Computed values

1. orthorhombic Ag2HgGeS2Se2 (No. 42): HSE06 heat of formation -0.30 eV/atom
2. Ag2InAlS2TeSe (P1): r2SCAN-L (remark: doubtful: it includes the strain energy of another functional's geometry) heat of formation -0.59 eV/atom
3. ZrTiSi (Pnma): SOGGA heat of formation -0.86 eV/atom
4. trigonal VTa2TiN4 (No. 156): MACE-MPA-0 (machine-learned potential) heat of formation -1.13 eV/atom
5. monoclinic Ir3CuAl4 (No. 10): rSCAN (remark: doubtful: it includes the strain energy of another functional's geometry) heat of formation -0.76 eV/atom
6. Ca3In2O6 (I4/mmm): mBEEF (remark: doubtful: it includes the strain energy of another functional's geometry) heat of formation -2.36 eV/atom
7. PdCu2Si (P4/mmm): r2SCAN heat of formation -0.19 eV/atom
8. monoclinic Zr4V4SiGe3 (No. 6): HSE06 heat of formation -0.80 eV/atom
9. monoclinic HfTiSe4 (No. 5): PET-OMat-S (machine-learned potential) (remark: doubtful: it includes the strain energy of another functional's geometry) heat of formation -1.20 eV/atom
10. SrAl2ZrO6 (R32): LAK heat of formation -3.32 eV/atom
11. LaHgPb (P63mc): AM05 heat of formation -0.54 eV/atom
12. monoclinic KZn2I5 (No. 5): LDA (remark: doubtful: it includes the strain energy of another functional's geometry) heat of formation -1.03 eV/atom
13. BeZn2SSe2 (Imm2): PET-OMAD-S (machine-learned potential) heat of formation -0.76 eV/atom
14. trigonal Na3K3Zn2NiO6 (No. 157): vdW-DF2 (remark: doubtful: it includes the strain energy of another functional's geometry) heat of formation -1.28 eV/atom
15. SnTi3S8 (R-3m): rev-vdW-DF2 heat of formation -1.16 eV/atom
16. LaZrO2 (R-3m): r2SCAN heat of formation -2.84 eV/atom